DFT results

An N atom (bonded to 2 C and Zr; one of 2 alike) of intact adsorbed Zr(NMe2)4 on amorphous HfO2 with 6.7 OH groups/nm² (adsorption density 0.84 nm⁻²) was studied in r2SCAN+rVV10 (remark: one small patch, and a learned potential made the glass; at best metastable, as a reacted form is lower; a bond of the surface opens), where its d(N–C) equals 1.45 Å, its d(N–Zr) equals 2.09 Å and its height along the surface normal, measured from the adsorbate-free slab's topmost heavy atom equals 3.6 Å.

An N atom (in C2H6N; bonded to 2 C, and to C of the surface) of reacted Sn(NMe2)4 (split into C4H12N2Sn (with no bond to the surface), C2H6N (on Si) and C3H9N (with CH3 from the slab, with no bond to the surface)) on α-cristobalite SiO2 (101) with a trimethylsiloxy grafting density of 2.4 nm⁻² and a surface OH density of 2.4 nm⁻² (adsorption density 0.61 nm⁻²) was studied in r2SCAN+rVV10 (remark: one of several forms of this termination; other products may be lower), where its d(N–C) equals 1.46 Å, its N–C bond length to the surface equals 1.46 Å and its height along the surface normal, measured from the adsorbate-free slab's topmost heavy atom equals 4.8 Å.

Within r2SCAN+rVV10, an N atom (bonded to 2 C and Si; one of 4 alike) of gaseous tetrakis(dimethylamino)silane (Si(NMe2)4) (gas phase, single molecule) is found to have a d(N–C) of 1.45 Å and a d(N–Si) of 1.72 Å.

Within r2SCAN+rVV10, an N atom (bonded to 2 C and Si, and to Al of the surface) of intact adsorbed SiMe3(NMe2) on clean AlN(10-10) surface (adsorption density 1.08 nm⁻²) (remark: at best metastable, as a reacted form is lower) is found to have a d(N–C) of 1.49 Å, a d(N–Si) of 1.86 Å, a N–Al bond length to the surface of 2.06 Å and a height along the surface normal, measured from the adsorbate-free slab's topmost heavy atom of 2.1 Å.